DFT results

| Crystal | Space group | Theory | Remark | Result |
|---|---|---|---|---|
| Sr4Ti3O10 | I4/mmm | r²SCAN, of the electrons alone, at long wavelengths | - | birefringence Δn 0.038; n 2.256 |
| Ga8BiAs7 | F-43m | r²SCAN | - | max. principal κ_L (300 K, BTE, r2SCAN) 18.58 W m⁻¹ K⁻¹ |
| orthorhombic TiTe5 | Cmcm, #63 | r²SCAN+D4 | only rough, in a semimetal | E_p,mid/E_p,max of the three principal plasma energies 0.91 |
| trigonal Pd2InSe3 | P-3m1, #164 | r²SCAN | - | magnetic moment per atom 0.00 μB per atom |
| rhombohedral InSbTe3 | R3m, #160 | HSEsol | - | ε_s 83.8 |
| BaAu2O4 | I41/a | r²SCAN+U | - | mass density 9.19 g cm⁻³; energy relative to competing phases -227 meV atom⁻¹ |
| AuGaSn | P4/nmm | r²SCAN | - | cell volume per atom 22.0 A^3/atom |
| orthorhombic ordered In0.5Al0.5N | Pna21, #33 | BSE on r²SCAN | - | linear dichroism in N K-edge XAS 1.49 Mb; energy of the first N K-edge peak below the conduction band minimum (BSE) -1.4 eV |
| orthorhombic Rb2Ag3In | Pmma, #51 | r²SCAN, from the Fermi surface | - | average Drude plasma frequency 2.12 eV |
| monoclinic BaTe3O7 | P21/c, #14 | r²SCAN | - | largest principal effective mass of holes 23.66 m_0; energy separation between the highest and second-highest valence bands at the VBM k-point 0.13 eV; smallest separation ΔE_min to the next band for near-edge hole states 0.00 eV; energy separation between the VBM and the opposite-spin valence band edge 0.00 eV |
| hexagonal YRh2Si | P63/mmc, #194 | GGA-PBEsol | - | magnetic moment per atom 0.00 μB per atom |
| orthorhombic Lu2ZrO5 | Cmcm, #63 | Boltzmann equation in r²SCAN | - | fractional contribution of intermode tunnelling to κ_ph at room temperature from the phonon Boltzmann equation in r2SCAN 2.36 %; maximum-to-minimum directional phonon thermal conductivity ratio at room temperature from the r²SCAN functional 1.6; minimum over directions of the r2SCAN lattice thermal conductivity (LTC) at room temperature 8.69 W m⁻¹ K⁻¹; mean relative phonon linewidth at room temperature (r2SCAN) 1.7 %; average κ_L at room temperature (BTE, r2SCAN) 11.79 W m⁻¹ K⁻¹ |
| tetragonal TiVO4 | I41md, #109 | r²SCAN+U | - | bulk modulus B_0 256 GPa |
| monoclinic CsCrV2O7 | P2/c, #13 | Boltzmann equation in r²SCAN+U | without scattering by spins | lattice thermal conductivity anisotropy κ_max/κ_min at room temperature (r2SCAN+U, BTE) 4.00; lattice thermal conductivity along the least conductive direction at room temperature (BTE, r2SCAN+U) 1.37 W m⁻¹ K⁻¹; average κ_lat (r2SCAN+U, 300 K) 3.66 W m⁻¹ K⁻¹ |
| orthorhombic Hf3O3N2 | Cmcm, #63 | r²SCAN+rVV10 | - | magnetic moment per atom 0.00 μB per atom |
| hexagonal Sc3SeS2(10-10) surface | P63/mmc, #194 | r²SCAN | - | surface energy per unit area 0.79 J m⁻² |